Calculated properties

HSE06 run on SnPbO3(100) (space group C2/m, #12), film thickness 12.5 Å finished: share of 589 nm light that the free film absorbs = 0.000 %, share of 193 nm light that the free film absorbs = 14.26 %
HISS+SOC run on ScTaO4 (space group P2/m), sheet, 3 layers finished: share of 589 nm light that the free film absorbs = 0.000 %, share of 193 nm light that the free film absorbs = 3.273 %
rev-vdW-DF2 run on PtS2 (space group P6_3mc, #186), ultrathin sheet, layer count 2 finished: share of 589 nm light that the free film absorbs = 23.77 %, share of 193 nm light that the free film absorbs = 22.31 %
HSEsol run on SiN2(001) (space group Pa-3, #205), film thickness 11.1 Å finished: share of 589 nm light that the free film absorbs = 0.000 %, share of 193 nm light that the free film absorbs = 2.759 %
r2SCAN run on Ta2Nb (space group P-3m1), (10-10) surface, 12.0 Å film finished: share of 589 nm light that the free film absorbs = 20.75 %, share of 193 nm light that the free film absorbs = 21.79 %
rVV10 run on HgPH3 (space group P2_1/m, #11), ultrathin sheet, number of layers: 1 finished: share of 589 nm light that the free film absorbs = 0.000 %, share of 193 nm light that the free film absorbs = 4.955 %
HSEsol run on Ga3NP2(100) (space group I-4m2, #119), film thickness 5.5 Å finished: share of 589 nm light that the free film absorbs = 1.199 %, share of 193 nm light that the free film absorbs = 14.93 %
r2SCAN run on L-Mg2NF(001), film thickness 5.0 Å finished: share of 589 nm light that the free film absorbs = 0.267 %, share of 193 nm light that the free film absorbs = 6.680 %
rev-vdW-DF2 run on AlB3N2P2 (space group Cm, #8), ultrathin sheet, number of layers: 1 finished: share of 589 nm light that the free film absorbs = 0.008 %, share of 193 nm light that the free film absorbs = 16.52 %
PBEsol+D3(BJ) run on CsH2I(100) (space group Pmmn, #59), film thickness 10.8 Å finished: share of 589 nm light that the free film absorbs = 0.000 %, share of 193 nm light that the free film absorbs = 14.22 %
rev-vdW-DF2 run on MoWS2Te2 (space group Pm, #6), ultrathin sheet, layer count 2 finished: share of 589 nm light that the free film absorbs = 20.80 %, share of 193 nm light that the free film absorbs = 19.91 %